DFT results

Crystal & Case & Theory & Remark & Oxygen K-edge XAS onset (0.25 Mb cross-section threshold) [eV] & Centroid energy of the O K-edge absorption spectrum between 528 and 548 eV [eV] & 1st peak energy in O K-XANES (of 3 peaks) [eV] & O K-edge NEXAFS peak energy (2nd peak out of 3) [eV] & O K-edge absorption peak energy (3rd of 3 peaks) [eV] \\
\hline
amorphous InGaZnO4 (cooled at 270 K/ps) & O atom (of a hydroxyl; neighbours Zn at 2.08 Å (which has 5 O), Zn at 2.11 Å (4 O), In at 2.19 Å (5 O); H at 0.975 Å; 0.98 Å from the defect) at interstitial H (charge +1; as a hydroxyl; nearest metals Zn at 2.5 Å, Zn at 2.5 Å, In at 2.7 Å, Ga at 3.0 Å and Ga at 3.0 Å), 1 eV broadening, energy scale calibrated to ZnO's measured peak & LAK with a full core hole on r2SCAN geometries & such values missed their lab check; a learned potential made the glass & 533.68 & 539.13 & 535.8 & 539.2 & 542.3 \\